According to PBE, Pt3S2Se4(0 1 0) surface (C2/m) (slab thickness = 3.7 Å) has a density of states within about 0.2 eV of the Fermi energy of 0.370 states/eV per atom.
According to PBE, L12 MnNi3(1 1 1) surface (Pm-3m) (slab thickness = 8.2 Å) has a density of states within about 0.2 eV of the Fermi energy of 1.063 states/eV per atom, a DOS spin polarization near E_F of -28.39 % and a maximum atom-resolved spin moment of 3.651 μB.